{"compound": "OH-terminated α-Al2O3(0001) with a bridging-OH coverage of 15.3 per nm²", "system": "reaction O-H* + Co(iPr-amd)2 → O-Co(iPr-amd)* + HiPr-amd (first ligand exchange; iPr-amd = N,N'-diisopropylacetamidinato), 1.37 nm² supercell", "method": "r²SCAN+rVV10", "Co-O bond length of the newly formed bond in the product [angstrom]": 1.91}